DFT results

Task: estimate the a calculation of effective masses (r²SCAN on HSE06's structure, without spin-orbit coupling) result for Li3AuTe2 [Ibam].
Answer: minimum eigenvalue of the hole effective-mass tensor 0.67 m0, maximum eigenvalue of the hole effective-mass tensor 1.11 m0, energy separation to the next band at the valence band maximum 0.40 eV, smallest splitting between the lowest and next conduction bands near the conduction band minimum 0.30 eV and minimum VB1–VB2 splitting over states near the VBM 0.15 eV

Task: estimate the r²SCAN result for MgSnN₂ [I4̄2d].
Answer: density 5.09 g cm⁻³ and cohesive energy (E_coh) 4.12 eV/atom

Q: What does r²SCAN give for PbGeS3 [Pnma]?
A: The optical dielectric constant is 10.05, the min. optical phonon freq. is 31 1/cm, the highest phonon frequency at Γ with the non-analytical term correction is 347 1/cm, the highest principal index of refraction is 3.29 and the mean Born effective charge Z* of germanium is 4.16 e.

Task: estimate the r²SCAN with independent particles and r²SCAN's gap, at 589 nm result for tetragonal zircon BiVO₄ (gap: own, wavelength: 589, thickness: 500).
Answer: real part of the refractive index at 589 nm (provided the direct gap exceeds the photon energy) 2.58 and Δn at 589 nm (for hν < direct E_g) 0.383

Q: What does r²SCAN give for BaHgO₂ [R3̄m]?
A: The maximum zone-center phonon frequency without the nonanalytic correction is 643 1/cm, the frequency of the most intense Raman mode in the 120–400 cm⁻¹ range is 197 1/cm, the scattering efficiency S of the strongest band at Raman shifts from 120 to 400 cm⁻¹ is 581.6 10⁻⁹ per cm and steradian, the total Raman dS/dΩ (non-LO modes, 120–400 cm⁻¹) is 581.6 10⁻⁹ per cm and steradian and the contribution of the strongest Raman mode between 120 and 400 cm⁻¹ to the total peak area above 50 cm⁻¹ (without longitudinal optical modes) is 61 %.

Q: What does r²SCAN give for LuPd2Cd [Fm-3m]?
A: The enthalpy of formation is -0.77 eV/atom.

Q: What does r²SCAN+D4 give for CdAs [Pbca]?
A: The ⁷⁵As NQR frequency is 59.3 MHz.

Q: What does r²SCAN give for NaTaO₃ [R3c]?
A: The maximum thickness-mode coupling k_t² for longitudinal bulk acoustic waves is 10.7 %, the highest longitudinal piezoelectric charge constant is 25.1 pC/N, the piezoelectric coefficient e_33 along the direction of its maximum is 5.04 C/m2, the largest thin-film transverse piezoelectric coefficient e31,f is 3.52 C/m2, the piezoelectric voltage coefficient g_33 along the direction of its maximum is 26.5 mV m/N and the maximum energy harvesting figure of merit e31,f²/ε is 14.5 GPa.

Q: What does r²SCAN+rVV10 give for K₂ZnPb [Cmcm]?
A: The density is 4.12 g cm⁻³, the formation energy ΔE_cp relative to the most competing phases is 12 meV atom⁻¹ and the cohesive energy (E_coh) is 1.85 eV/atom.

Task: estimate the r²SCAN result for TaSi2P4 [R3m].
Answer: net magnetic moment μ 0.05 μB/atom

Q: What does r²SCAN give for reidite-type HfSiO₄?
A: The theoretical VBM–CBM gap is 5.47 eV.
Measurements on HfSiO4 (amorphous) find a band gap of 6.0 eV.

Task: estimate the HSE result for ordered WSe₁.₅S₀.₅ [P6̄m2].
Answer: theoretical smallest direct band-gap energy E_g,dir 1.30 eV